Computed values

formula & system & functional & remark & result \\
\hline
β-Si$_3$N$_4$(0001) with surface group densities of 6.0 nm⁻² (OH) and 6.0 nm⁻² (NH) & reaction N-H* + HfI4 → N-HfI3* + HI, surface cell area 1.50 nm² & r2SCAN+rVV10 & this method missed its lab check on barriers; includes a surface proton's move; other bonds change too; the saddle may be that of another motion; the slab has a lower form & activation energy E$_a$ referenced to the adsorbed state 2.51 eV \\
amorphous SiO$_2$ with 4.1 OH/nm² & reaction OH* + pyrrole → NC4H4* + H2O, surface cell area 1.45 nm² & r2SCAN+rVV10 & this method missed its lab check on barriers; an approximate top, which may be no true saddle; one patch of a glass that a learned potential made; the adsorbed and transition states count from slightly different forms of the surface; the slab has a lower form & activation energy E$_a$ referenced to the adsorbed state 1.71 eV \\
otherwise clean Si(001)-2×1, with its top layer of Ge & reaction CH(CH3)2* → H* + C3H6(g) (β-hydride elimination; the group's β H atom goes to a surface Ge atom that is two bonds from its site) at the two atoms of one dimer (Ge-CH(CH3)2 and Ge-H), 2.36 nm² cell & RPBE//r2SCAN+rVV10 & not checked against measurements; a spin crossing wasn't calculated; a state with two lone dangling bonds may have a lower, spin-polarized form & reaction barrier 1.75 eV; reverse activation barrier E$_a$,r with respect to the adsorbed products 0.63 eV; overall barrier E$_b$ (biggest climb from any state to a downstream state, up to and including desorption) 1.75 eV \\
otherwise H-terminated Si(110) & reaction SiHCl3(g) → SiCl3* + H* (dissociative adsorption) at two bonded surface atoms (bare Si and bare Si), 1.25 nm² supercell & HSE06-D3(BJ)//r2SCAN+rVV10 with a CCSD(T) cluster correction & r2SCAN+rVV10 missed its lab check on barriers & E$_a$ (relative to the adsorbed state) 0.72 eV; transition-state energy relative to the separated reactants 0.27 eV; reverse barrier 2.60 eV; overall barrier height, largest energy difference between any state and a later, higher one 0.72 eV \\
aminated monoclinic HfO2(001), with 3.8 bridging NH2 and 3.8 bridging OH per nm² & etch step *Hf + *OH + HF(g) + NH3(g) → *Hf-F + H2O(g) + NH3(g) (HF turning OH into H2O, with NH3 as the proton's relay), 1.06 nm² cell & ωB97M-V//r2SCAN+rVV10 & not checked against measurements; the barrier may be largely the molecule's release from another site; the surface is metastable, as it has a lower form & activation energy E$_a$, referenced to the adsorbed state 0.68 eV; transition-state energy relative to the separated reactants -1.07 eV \\
Ge(110) with a monolayer of H (one on each outermost Ge atom) & etch step (*Ge)(*GeH)2GeF + HF(g) → (*Ge)(*GeH)GeF2 + *GeH2 (HF breaking the Ge-Ge chain bond), cell area 1.36 nm² & RPBE//r2SCAN+rVV10 & r2SCAN+rVV10 missed its lab check on barriers & forward barrier from the adsorbed state 2.19 eV; transition-state energy relative to the separated reactants 1.97 eV; reverse barrier 1.01 eV \\
α-Al$_2$O$_3$(0001), hydroxylated, 15.3 bridging OH groups/nm² & reaction O-H* + SiH3(NiPr2) → O-SiH3* + HNiPr2 (first ligand exchange), 1.37 nm² supercell & ωB97M-V//r2SCAN+rVV10 & r2SCAN+rVV10 missed its lab check on barriers & E$_a$ (relative to the adsorbed state) 1.17 eV; transition-state energy relative to the separated reactants 0.44 eV; E$_b$,rev referenced to the adsorbed products 1.74 eV; max(E$_j$ − E$_i$) over all states i and later states j of the reaction path, including the desorbed state 1.17 eV \\